First-principles data

At the r²SCAN+rVV10 level, tetragonal Rb$_{3}$AuPb$_{4}$H$_{2}$ (space group P-4m2) shows a magnetization M of 0.00 μB per atom.

According to r²SCAN, NaPbSCl (space group P4/mmm) has an ε$_{∞}$ of 7.72, a lowest optical phonon frequency of -24 cm^-1 and a highest Γ-point phonon frequency including LO–TO splitting of 246 cm^-1.

According to r²SCAN, cubic CaCl$_{2}$ (space group Pa-3) has a density ρ of 2.37 g cm⁻³ and an atomisation energy per atom of 4.28 eV per atom. In the lab, CaCl2 (Pnnm) shows a cohesive energy of 290.7 kcal/mol. In the lab, CaCl2 (hydrophilite, Pnnm) shows a density of 2.2 g/cm³ (X-ray).

At the r²SCAN, of the electrons alone, at long wavelengths level, K2Lu2HfO6 (space group C2/m) shows a n$_{max}$ − n$_{min}$ of 0.239 and a refractive index of 1.808.